Computed values

formula	space group	system	method	remark	result
TiSnO$_{4}$	Cmmm	-	r²SCAN+rVV10	-	mass density 5.71 g/cm3; decomposition energy ΔE$_{d}$ (compound minus competing phases) 22 meV/atom; cohesion energy 5.94 eV/atom
Ba24RhSn7O40	I-4	-	r²SCANh	the magnetic order is undecided	maximum local magnetic moment 0.45 μB; saturation magnetization 0.01 T
thallium antimony telluride	R$\bar{3}$m	-	r2SCAN	-	enthalpy of formation -0.25 eV/atom
NdMg$_{2}$Ga$_{4}$	Immm	-	r2SCAN	4f moments left out	net spin moment 0.00 μB/atom
MgMnF5	P-1	-	r²SCAN+rVV10	-	enthalpy of formation -3.25 eV/atom
cubic sodium selenoantimonate	-	-	r2SCAN	-	mass density 3.99 g/cm3; decomposition energy ΔE$_{d}$ (compound minus competing phases) -5 meV/atom; cohesion energy 2.87 eV/atom
Zn$_{2}$NiSeO$_{6}$	R3	ion: Cu, by: interstitial, directions: 1	a search for hops corrected in HSE06 (with a learned potential, which alone relaxed some or all structures)	-	E$_{m}$ (Cu_i, lowest-barrier path, HSE06) 0.76 eV
VPd6Au	P4/mmm	-	r2SCAN	-	net spin moment 0.00 μB/atom
Nb3Ga2	P4/mbm	(211) surface	r2SCAN	on (211), next to Nb	r2SCAN E$_{act}$ for CH$_{4}$_ads dissociation 0.62 eV; kinetic barrier to dissociative adsorption of CH$_{4}$ gas with the r2SCAN meta-GGA 0.335 eV; transition-state (TS) energy for CH$_{4}$ splitting at the r2SCAN level 0.34 eV
ZnNiAs$_{2}$O$_{7}$	P2$_{1}$/c	-	r²SCAN+U	-	net spin moment 0.00 μB/atom
Hf3Pd4P3	Pnma	-	RPBE	-	ΔE_H (RPBE) -0.57 eV
CaMg$_{2}$P$_{2}$	P$\bar{3}$m1	-	HSE06	-	calculated smallest direct gap 3.20 eV
La$_{5}$In$_{2}$Ge	I4/mcm	-	r2SCAN	-	net spin moment 0.17 μB/atom
cobalt carbodiimide	P6$_{3}$/mmc	silicon at an interstitial site	r2SCAN	-	partial atomic volume of a single added Si atom 12.0 Å³; net cell magnetic moment change ΔM for one added Si atom 4 μB
AuIn$_{7}$Nb$_{8}$F$_{48}$	R$\bar{3}$	-	r2SCAN	-	net spin moment 0.00 μB/atom
SrGeSe$_{2}$	Pmc2$_{1}$	-	the study of doping limits (r²SCAN, against HSE06's band edges)	-	E$_{C}$ − E$_{F}$ at the n-type doping limit -0.07 eV; p-type doping limit relative to the valence band maximum -0.03 eV; doping limit (lesser of n-type and p-type) -0.07 eV